{"compound": "MnRbCs2F6", "space_group": "I4/mmm, #139", "method": "r2SCAN", "maximum site-projected spin moment [μ_B]": 3.740}